DFT (r2SCAN) run on Sc4InC2S in P-6m2, no. 187 finished: volume-normalised absorption cross-section of a small spherical particle in water over 400–700 nm = 17 μm²/μm³, volume-normalised absorption cross-section of a small spherical particle in water over 700–1350 nm = 6.4 μm²/μm³
DFT (r2SCAN) run on Sc6Pd5Sn in Cmmm finished: volume-normalised absorption cross-section of a small spherical particle in water over 400–700 nm = 25 μm²/μm³, volume-normalised absorption cross-section of a small spherical particle in water over 700–1350 nm = 8.5 μm²/μm³
DFT (r2SCAN) run on Hf5Sb in C2/m finished: volume-normalised absorption cross-section of a small spherical particle in water over 400–700 nm = 13 μm²/μm³, volume-normalised absorption cross-section of a small spherical particle in water over 700–1350 nm = 4.8 μm²/μm³
DFT (r2SCAN) run on VAuGa in P4/nmm finished: volume-normalised absorption cross-section of a small spherical particle in water over 400–700 nm = 9.5 μm²/μm³, volume-normalised absorption cross-section of a small spherical particle in water over 700–1350 nm = 3.6 μm²/μm³
DFT (r2SCAN) run on YZrGa in P4/nmm, no. 129 finished: volume-normalised absorption cross-section of a small spherical particle in water over 400–700 nm = 19 μm²/μm³, volume-normalised absorption cross-section of a small spherical particle in water over 700–1350 nm = 5.8 μm²/μm³
DFT (r2SCAN) run on SrY2Ge2 in P4/mbm, no. 127 finished: volume-normalised absorption cross-section of a small spherical particle in water over 400–700 nm = 14 μm²/μm³, volume-normalised absorption cross-section of a small spherical particle in water over 700–1350 nm = 4.8 μm²/μm³
DFT (r2SCAN) run on BaSr3Nb4O12 in P4/mmm, no. 123 finished: volume-normalised absorption cross-section of a small spherical particle in water over 400–700 nm = 12 μm²/μm³, volume-normalised absorption cross-section of a small spherical particle in water over 700–1350 nm = 52 μm²/μm³
DFT (r2SCAN) run on Y4GaSe3 in Pm-3m, no. 221 finished: volume-normalised absorption cross-section of a small spherical particle in water over 400–700 nm = 26 μm²/μm³, volume-normalised absorption cross-section of a small spherical particle in water over 700–1350 nm = 10 μm²/μm³
DFT (r2SCAN) run on Sc4Mg3Au in P4/mmm finished: volume-normalised absorption cross-section of a small spherical particle in water over 400–700 nm = 25 μm²/μm³, volume-normalised absorption cross-section of a small spherical particle in water over 700–1350 nm = 7.5 μm²/μm³
DFT (r2SCAN) run on In6Ga2Sn in C2/m, no. 12 finished: volume-normalised absorption cross-section of a small spherical particle in water over 400–700 nm = 3.9 μm²/μm³, volume-normalised absorption cross-section of a small spherical particle in water over 700–1350 nm = 1.0 μm²/μm³
r2SCAN+rVV10 run on Ca4LaTe5 in I4/mmm, no. 139 finished: volume-normalised absorption cross-section of a small spherical particle in water over 400–700 nm = 2.3 μm²/μm³, volume-normalised absorption cross-section of a small spherical particle in water over 700–1350 nm = 5.5 μm²/μm³
DFT (r2SCAN) run on Y4RuGa12 in Im-3m finished: volume-normalised absorption cross-section of a small spherical particle in water over 400–700 nm = 14 μm²/μm³, volume-normalised absorption cross-section of a small spherical particle in water over 700–1350 nm = 4.3 μm²/μm³
DFT (r2SCAN) run on Zr5Pb3Sn in P63/mcm finished: volume-normalised absorption cross-section of a small spherical particle in water over 400–700 nm = 12 μm²/μm³, volume-normalised absorption cross-section of a small spherical particle in water over 700–1350 nm = 4.8 μm²/μm³
DFT (r2SCAN) run on Ni2Zn5 in P4/mbm, no. 127 finished: volume-normalised absorption cross-section of a small spherical particle in water over 400–700 nm = 12 μm²/μm³, volume-normalised absorption cross-section of a small spherical particle in water over 700–1350 nm = 7.7 μm²/μm³
DFT (r2SCAN) run on TbFe4Al9Si6 in P4_2/nmc, no. 137 finished: volume-normalised absorption cross-section of a small spherical particle in water over 400–700 nm = 7.5 μm²/μm³, volume-normalised absorption cross-section of a small spherical particle in water over 700–1350 nm = 2.6 μm²/μm³
DFT (r2SCAN) run on Y3Rh9In3Si2 in P-62m finished: volume-normalised absorption cross-section of a small spherical particle in water over 400–700 nm = 17 μm²/μm³, volume-normalised absorption cross-section of a small spherical particle in water over 700–1350 nm = 4.9 μm²/μm³
DFT (r2SCAN) run on Ir2Ge3 in R-3c, no. 167 finished: volume-normalised absorption cross-section of a small spherical particle in water over 400–700 nm = 11 μm²/μm³, volume-normalised absorption cross-section of a small spherical particle in water over 700–1350 nm = 6.2 μm²/μm³
DFT (r2SCAN) run on LaZrGe3 in P6_3/mmc, no. 194 finished: volume-normalised absorption cross-section of a small spherical particle in water over 400–700 nm = 12 μm²/μm³, volume-normalised absorption cross-section of a small spherical particle in water over 700–1350 nm = 4.3 μm²/μm³
DFT (r2SCAN) run on MnNi5Te in P4/mmm, no. 123 finished: volume-normalised absorption cross-section of a small spherical particle in water over 400–700 nm = 17 μm²/μm³, volume-normalised absorption cross-section of a small spherical particle in water over 700–1350 nm = 3.5 μm²/μm³
r2SCAN+rVV10 run on Si2Se in Cmcm, no. 63 finished: volume-normalised absorption cross-section of a small spherical particle in water over 400–700 nm = 3.2 μm²/μm³, volume-normalised absorption cross-section of a small spherical particle in water over 700–1350 nm = 0.46 μm²/μm³
DFT (r2SCAN) run on CsCl-type TmCd in Pm-3m, no. 221 finished: volume-normalised absorption cross-section of a small spherical particle in water over 400–700 nm = 19 μm²/μm³, volume-normalised absorption cross-section of a small spherical particle in water over 700–1350 nm = 6.3 μm²/μm³
DFT (r2SCAN) run on Sc2Mg3Zr in P4/mmm, no. 123 finished: volume-normalised absorption cross-section of a small spherical particle in water over 400–700 nm = 20 μm²/μm³, volume-normalised absorption cross-section of a small spherical particle in water over 700–1350 nm = 5.7 μm²/μm³
DFT (r2SCAN) run on Sc4Ag2InGa in R-3m, no. 166 finished: volume-normalised absorption cross-section of a small spherical particle in water over 400–700 nm = 19 μm²/μm³, volume-normalised absorption cross-section of a small spherical particle in water over 700–1350 nm = 7.4 μm²/μm³
DFT (r2SCAN) run on ScIrAl5 in P4/mmm, no. 123 finished: volume-normalised absorption cross-section of a small spherical particle in water over 400–700 nm = 16 μm²/μm³, volume-normalised absorption cross-section of a small spherical particle in water over 700–1350 nm = 5.8 μm²/μm³